Compound	Space group	System	Method	Result
Hf$_{2}$NbMo$_{3}$	R$\bar{3}$m, No. 166	-	GW (G0W0@PBEsol)	N(E) within ~0.2 eV of E$_{F}$ 0.499 states/eV per atom
Ta$_{2}$Cr$_{3}$C$_{2}$N$_{3}$	P3m1, No. 156	-2.25% biaxial strain in the (0001) plane	DFT (r2SCAN)	N(E) within ~0.2 eV of E$_{F}$ 0.226 states/eV per atom; strain energy 23.30 meV/atom; mean in-plane normal stress in the tension-positive convention -18.11 GPa
YbBiO$_{2}$	R$\bar{3}$m, No. 166	-	hybrid DFT (HSE06)	N(E) within ~0.2 eV of E$_{F}$ 0.200 states/eV per atom; average v$_{F}$ 7.346 10⁵ m/s
Ti$_{2}$CoCuAl$_{4}$	R$\bar{3}$m, No. 166	-1% biaxial strain in the (11-20) plane	DFT (r2SCAN)	N(E) within ~0.2 eV of E$_{F}$ 0.719 states/eV per atom; strain energy 1.132 meV/atom; mean in-plane normal stress in the tension-positive convention -1.452 GPa